When the gas-phase dissociative electron attachment e⁻ + GaCl2(OPh) → GaCl(OPh) + Cl⁻ is calculated with r2SCAN-D4//ωB97X-D3(BJ) (remark: not checked against measurements), the minimum energy thermochemically required for the reaction at 0 K is 0.51 eV.

We ran r2SCAN-D4//ωB97X-D3(BJ) on the gas-phase dissociative electron attachment e⁻ + FeOBr2 → FeBr2 + O⁻ (remark: not checked against measurements) and found that its minimum energy thermochemically required for the reaction at 0 K is 1.86 eV.

We ran B2GP-PLYP-D3(BJ)//ωB97X-D3(BJ) on dissociative electron attachment to gas-phase BH3(OH2) giving BH2(OH2)⁻ (a weakly bound complex of fragments) + H (remark: not checked against measurements) and found that its minimum energy thermochemically required for the reaction at 0 K is 0.76 eV.

We ran CCSD(T)//ωB97X-D3(BJ) on the gas-phase dissociative electron attachment e⁻ + GeH2Cl2 → GeH2Cl⁻ + Cl (remark: not checked against measurements) and found that its minimum energy thermochemically required for the reaction at 0 K is 1.77 eV.